Computed values

CH₂CCH adsorbed on the Al-terminated Ni₂Al₃(101̄1) surface by optB88-vdW//rev-vdW-DF2 (remark: the same calculation in rev-vdW-DF2 missed its lab check) -> ΔEf [CH₄(g)/H₂(g) reference] 2.41 eV
CH₃C(CH₃)NCCH₃ adsorbed on the Al-terminated NiAl(100) surface by optB88-vdW//rev-vdW-DF2 (remark: the same calculation in rev-vdW-DF2 missed its lab check) -> formation energy relative to CH₄(g), NH₃(g) and H₂(g) 3.17 eV
CH₂CCH adsorbed on HfN(100) exposing both Hf and N atoms by rev-vdW-DF2 (remark: this method missed its lab check) -> ΔEf [CH₄(g)/H₂(g) reference] 3.27 eV
CH2N adsorbed on Si-terminated Mo3Si(110) precovered with 17.7 Si per nm², 1.35 nm² cell by rev-vdW-DF2 (remark: this method missed its lab check on clean surfaces; the surface itself rearranges; the layer rearranges into a higher form than its reference, and a lower one may exist; the search may have missed a lower arrangement of the layer) -> formation energy relative to CH₄(g), NH₃(g) and H₂(g) 0.91 eV, adsorption energy difference from the bare surface (positive if weaker) -0.06 eV